First-principles data

the aqueous cleavage of the Si-Si bond of SiF2-Si on an edge of a ten-atom cage cut from silicon and capped with H, as on a (100) face (a cluster model of silicon) by water (helped by NH3), 3 further explicit waters, etchant at 1 mol/L, associative path
functional: r2SCAN-D4/SMD//B3LYP-D4
remark: this method missed its lab check
free energy of the pre-reaction complex with respect to the isolated reactants at 25 °C: 31.8 kJ/mol
Gibbs energy of activation Δ‡G for TS1 measured from the isolated reactants (formation of the Si-O bond, 25 °C): 32.0 kJ/mol
free-energy difference at 25 °C (first intermediate, an adduct, minus separated reactants): 13.7 kJ/mol
relative free energy of the second transition structure (H transfer) at 25 °C, with the sum of the isolated reactants set to zero: 14.5 kJ/mol
relative Gibbs energy of the adduct INT2 (25 °C, separated reactants as zero): -20.4 kJ/mol
TS3 Gibbs energy relative to the reactant asymptote, Si-Si bond rupture, 25 °C: 9.1 kJ/mol

aqueous Si-Ge scission with OH⁻ as the etching species (SiH2(GeH3)-GeH3 cluster for SiGe), associative path, 1 extra explicit water, 1 M etchant
functional: ωB97M-V/SMD//B3LYP-D4
remark: this method missed its lab check; with so few waters the separated reactants lie too high, so the etchant seems too reactive
free energy of the pre-reaction complex with respect to the isolated reactants at 25 °C: 25.6 kJ/mol
Gibbs energy of activation Δ‡G for TS1 measured from the isolated reactants (formation of the Si-O bond, 25 °C): 38.7 kJ/mol
free-energy difference at 25 °C (first intermediate, an adduct, minus separated reactants): -10.5 kJ/mol
Gibbs energy at 25 °C of the second transition state, where the silicon–germanium bond breaks, referenced to infinitely separated reactants: 12.5 kJ/mol
second-intermediate free energy referenced to the free reactants (bond broken, entering group bonded to the centre, 25 °C): -19.9 kJ/mol
free energy of the third activated complex (H transfer) relative to the sum of the individual reactant free energies at 25 °C: -2.7 kJ/mol

the aqueous cleavage of the Si-Br bond of Si(SiH3)3-Br (a cluster model of silicon after a halogen's etch) by water, 6 further explicit waters, in pure water, associative path
functional: ωB97M-V/C-PCM//B3LYP-D4
remark: this method missed its lab check
free energy of the pre-reaction complex with respect to the isolated reactants at 25 °C: 27.8 kJ/mol
Gibbs free energy of the intermediate (adduct) relative to the separated reactants at 25 °C: 7.0 kJ/mol
G(TS2) − G(separated reactants) for Si–Br bond breaking with H transfer at 25 °C: 5.6 kJ/mol
product-complex free energy at 25 °C, referenced to the free reactants: -7.7 kJ/mol

Si–Si bond scission in SiF3-SiH3 (Si cluster model) by aqueous F⁻ in the presence of NH4⁺, associative reaction path, 1 M etchant as a preformed complex, 3 added explicit waters
functional: PBE0-D3(BJ)/SMD//B3LYP-D4
remark: this method missed its lab check
free energy of the pre-reaction complex with respect to the isolated reactants at 25 °C: 35.9 kJ/mol
free-energy difference at 25 °C (first intermediate, an adduct, minus separated reactants): -22.5 kJ/mol
ΔG of TS2 vs. separated reactants (Si–O formation, 25 °C): 9.5 kJ/mol
relative Gibbs energy of the adduct INT2 (25 °C, separated reactants as zero): 4.5 kJ/mol
TS3 Gibbs energy relative to the reactant asymptote, Si-Si bond rupture, 25 °C: 62.6 kJ/mol
G_rel of intermediate 3 (bond cleaved, new substituent on the central atom, 25 °C, zero at isolated reactants): 41.7 kJ/mol

the aqueous cleavage of the Si-N bond of SiF3-NHCH3 (a cluster model of SiCN) by F⁻, 3 further explicit waters, etchant at 1 mol/L, associative path
functional: PBE0-D3(BJ)/SMD//B3LYP-D4
remark: this method missed its lab check
free energy of the pre-reaction complex with respect to the isolated reactants at 25 °C: 25.4 kJ/mol
free-energy difference at 25 °C (first intermediate, an adduct, minus separated reactants): -22.3 kJ/mol
relative Gibbs energy of the adduct INT2 (25 °C, separated reactants as zero): 18.9 kJ/mol
ΔG(INT3, adduct) vs. separated reactants at 25 °C: -68.4 kJ/mol
relative Gibbs energy of TS4 (Si-N bond breaking, 25 °C, separated reactants set to zero): -24.9 kJ/mol
product-complex free energy at 25 °C, referenced to the free reactants: -64.0 kJ/mol

the aqueous cleavage of the Si-O bond of Si(CH3)2(OH)-OSiH3 (a cluster model of a low-k organosilicate) by H3PO4 with H3O⁺, 3 further explicit waters, etchant at 1 mol/L, its parts already together, direct path with no adduct
functional: LC-ωPBE-D3(BJ)/SMD//B3LYP-D4
remark: this method missed its lab check
free energy of the pre-reaction complex with respect to the isolated reactants at 25 °C: 16.6 kJ/mol
ΔG‡ relative to separated reactants (Si-O forming, Si-O breaking, 2 H transfers, 25 °C): 85.1 kJ/mol
product-complex free energy at 25 °C, referenced to the free reactants: 26.5 kJ/mol

the aqueous cleavage of the Zr-O bond of Zr(OH)3-OZr(OH)3 (a cluster model of ZrO2) by OH⁻, 1 further explicit water, etchant at 1 mol/L, hydrolysis
functional: PBE0-D3(BJ)/SMD//B3LYP-D4
remark: this method missed its lab check; includes the metal's uptake of water; the metal may hold too few waters; with so few waters the separated reactants lie too high, so the etchant seems too reactive; forms with a further bridge, which can be much lower, were left out
free energy of the pre-reaction complex with respect to the isolated reactants at 25 °C: -79.8 kJ/mol
ΔG‡ (Zr–O cleavage, 25 °C, vs. separated reactants): -30.0 kJ/mol
product-complex free energy at 25 °C, referenced to the free reactants: -35.7 kJ/mol

the aqueous cleavage of the Al-O bond of Al(OH)2(H2O)-OSi(OH)3 (a cluster model of a silicate of Al) by oxalic acid, 3 further explicit waters, etchant at 1 mol/L, a path on which the metal first binds the new group
functional: ωB97M-V/SMD//B3LYP-D4
remark: this method missed its lab check; includes the metal's uptake of water; the metal may hold too few waters; forms with a further bridge, which can be much lower, were left out
free energy of the pre-reaction complex with respect to the isolated reactants at 25 °C: -34.5 kJ/mol
Gibbs energy of activation Δ‡G for TS1 measured from the isolated reactants (formation of the Al-O bond, 25 °C): 3.2 kJ/mol

H2F3⁻-induced splitting of the B–O bond in the borosilicate glass model B(OH)F-OSi(OH)3 under aqueous conditions, explicit solvation by 3 further H2O, 1 mol dm⁻³ etchant, by an associative mechanism
functional: ωB97M-V/SMD//B3LYP-D4
remark: this method missed its lab check
free energy of the pre-reaction complex with respect to the isolated reactants at 25 °C: 11.9 kJ/mol
Gibbs energy change at 25 °C on going from the separated reactants to transition state 1 (B-F formation accompanied by 2 H transfers): 24.9 kJ/mol
Gibbs free energy of the intermediate (adduct) relative to the separated reactants at 25 °C: -24.2 kJ/mol
product-complex free energy at 25 °C, referenced to the free reactants: -20.3 kJ/mol

HF-mediated Si–O bond scission in aqueous Si(OH)3-OTi(OH)3 (a molecular model of titanium silicate), explicit solvation by 3 further H2O, 1 mol dm⁻³ etchant, by an associative mechanism
functional: ωB97M-V/C-PCM//B3LYP-D4
remark: this method missed its lab check; includes the metal's uptake of water; the metal may hold too few waters; forms with a further bridge, which can be much lower, were left out
free energy of the pre-reaction complex with respect to the isolated reactants at 25 °C: -11.2 kJ/mol
Gibbs energy of activation Δ‡G for TS1 measured from the isolated reactants (formation of the Si-F bond, 25 °C): 23.1 kJ/mol
Gibbs free energy of the intermediate (adduct) relative to the separated reactants at 25 °C: 0.0 kJ/mol
Gibbs energy at 25 °C of the second transition state, where the silicon–oxygen bond breaks, referenced to infinitely separated reactants: 26.3 kJ/mol

TiF3-NHTi(OH)3 + H3PO4 reaction in water (Ti–N cleavage, cluster model of an oxidized Ti nitride surface), with 3 extra explicit water molecules and 1 M etchant, route where the new group first attaches to the metal
functional: ωB97M-V/SMD//B3LYP-D4
remark: this method missed its lab check; includes the metal's uptake of water; the metal may hold too few waters; forms with a further bridge, which can be much lower, were left out
free energy of the pre-reaction complex with respect to the isolated reactants at 25 °C: -77.7 kJ/mol
Gibbs energy of activation Δ‡G for TS1 measured from the isolated reactants (formation of the Ti-O bond, 25 °C): -58.3 kJ/mol
Gibbs energy with respect to the infinitely separated reactants of the intermediate with the bond intact and a new group other than water coordinated to the metal at 25 °C: -111.6 kJ/mol
product-complex free energy at 25 °C, referenced to the free reactants: -164.3 kJ/mol

the aqueous cleavage of the Ge-Si bond of GeH2(SiH3)-SiH3 (a cluster model of SiGe) by HF2⁻, 6 further explicit waters, etchant at 1 mol/L, direct path with no adduct
functional: r2SCAN-D4/SMD//B3LYP-D4
remark: this method missed its lab check
free energy of the pre-reaction complex with respect to the isolated reactants at 25 °C: 27.2 kJ/mol
Gibbs energy of the transition state relative to the separated reactants (Si-F forms, Ge-F forms, Ge-Si breaks and H transfer, 25 °C): 161.7 kJ/mol
product-complex free energy at 25 °C, referenced to the free reactants: 34.6 kJ/mol

aqueous-phase silicon–nitrogen bond hydrolysis assisted by H3PO4 in silicon nitride modeled as the Si(OH)2F-NHSiH3 cluster, explicit solvation by 3 further H2O, 1 mol dm⁻³ etchant, by an associative mechanism
functional: PBE0-D3(BJ)/SMD//B3LYP-D4
remark: this method missed its lab check
free energy of the pre-reaction complex with respect to the isolated reactants at 25 °C: 6.3 kJ/mol

aqueous Si-O scission with OH⁻ as the etching species (Si(OSiH3)(OH)2-OSiH3 cluster for SiO2), no explicit water beyond the model, etchant concentration 1 mol·L⁻¹, associative mechanism
functional: ωB97M-V/C-PCM//B3LYP-D4
remark: this method missed its lab check; with so few waters the separated reactants lie too high, so the etchant seems too reactive
free energy of the pre-reaction complex with respect to the isolated reactants at 25 °C: -72.9 kJ/mol
Gibbs free energy difference ΔG at 25 °C of transition state 1 (Si-O formation accompanied by H transfer) with respect to the sum of the isolated reactants: -23.1 kJ/mol
Gibbs free energy of the intermediate (adduct) relative to the separated reactants at 25 °C: -79.1 kJ/mol
Gibbs energy at 25 °C of the second transition state, where the silicon–oxygen bond breaks, referenced to infinitely separated reactants: -53.1 kJ/mol
product-complex free energy at 25 °C, referenced to the free reactants: -68.7 kJ/mol

aqueous Si-O scission with HF2⁻ as the etching species (Si(OH)2F-OSiH3 cluster for SiO2), no explicit water beyond the model, etchant concentration 1 mol·L⁻¹, associative mechanism
functional: LC-ωPBE-D3(BJ)/SMD//B3LYP-D4
remark: this method missed its lab check; with so few waters the separated reactants lie too high, so the etchant seems too reactive
free energy of the pre-reaction complex with respect to the isolated reactants at 25 °C: -5.5 kJ/mol
Gibbs energy of activation Δ‡G for TS1 measured from the isolated reactants (formation of the Si-F bond, 25 °C): 15.9 kJ/mol
Gibbs free energy of the intermediate (adduct) relative to the separated reactants at 25 °C: -1.2 kJ/mol
G(TS2) − G(separated reactants) for Si–O bond breaking with H transfer at 25 °C: 33.2 kJ/mol
product-complex free energy at 25 °C, referenced to the free reactants: -14.4 kJ/mol

the aqueous cleavage of the Si-N bond of Si(NH2)2(OH)-N(SiH3)2 (a cluster model of silicon nitride) by two HF, 3 further explicit waters, etchant at 1 mol/L, its parts already together, associative path
functional: r2SCAN-D4/SMD//B3LYP-D4
remark: this method missed its lab check
free energy of the pre-reaction complex with respect to the isolated reactants at 25 °C: -10.2 kJ/mol
Gibbs free energy difference ΔG at 25 °C of transition state 1 (Si-F formation accompanied by H transfer) with respect to the sum of the isolated reactants: 8.2 kJ/mol
free-energy difference at 25 °C (first intermediate, an adduct, minus separated reactants): -37.3 kJ/mol
Gibbs free energy change from the isolated reactants to the second transition state (involving 2 H transfers) at 25 °C: -32.8 kJ/mol
relative Gibbs energy of the adduct INT2 (25 °C, separated reactants as zero): -76.5 kJ/mol
Gibbs energy ΔG of transition state 3 (silicon–fluorine bond formation) at 25 °C with respect to the reactants at infinite separation: -54.2 kJ/mol